Calculated properties

## Sc3RhNi2Sn3 (P-62m), (10-10) facet, d_slab = 6.3 Å
DFT (PBEsol) results
work function: 3.8 eV

## UAsS (I4/mmm), (100) surface, 5.7 Å film
HSE06 hybrid DFT results
work function: 4.4 eV

## HfZrSSe3, neutral selenium vacancy (site 1 of 3) in a sheet, 48 atoms/cell
r2SCAN meta-GGA results
work function: 4.9 eV

## NbNiAl2 (P4/mmm), (110) facet, d_slab = 4.0 Å
BLYP results
work function: 4.0 eV

## PtPdIn (C2/m), (010) surface, 8.2 Å film
r2SCAN meta-GGA results
work function: 4.6 eV

## Hf3C2 (R-3m), (11-20) surface, 8.2 Å film
DFT (PBEsol) results
work function: 3.3 eV

## LaNiAl4Ge2 (R-3m), (10-10) facet, d_slab = 5.9 Å
HSE06 hybrid DFT results
work function: 4.1 eV

## HfZrSn (Pnma), (100) facet, d_slab = 11.7 Å
GAM results
work function: 3.5 eV

## HfPo (P63/mmc), (11-20) facet, d_slab = 3.7 Å
WC results
work function: 3.6 eV

## CoPt2Cu (R3m), (11-20) surface, 8.0 Å film
DFT (PBEsol) results
work function: 5.0 eV

## Mg3Ga (P-6m2), (11-20) facet, d_slab = 4.8 Å
DFT (PBEsol) results
work function: 3.5 eV

## WCuAl (P3112), (11-20) facet, d_slab = 8.8 Å
r²SCAN+SOC results
work function: 4.4 eV

## ScGeO (P4/nmm), (100) surface, 9.2 Å film
DFT (PBEsol) results
work function: 3.6 eV

## Ti3MoC3N (R3m), (11-20) surface, 6.0 Å film
DFT (PBEsol) results
work function: 3.9 eV

## Zr2Zn3 (Cmcm), (001) facet, d_slab = 6.3 Å
HSE06 hybrid DFT results
work function: 4.1 eV

## Ti6C2O (P42/mnm), (001) facet, d_slab = 18.3 Å
rMS-RPBEl results
work function: 3.0 eV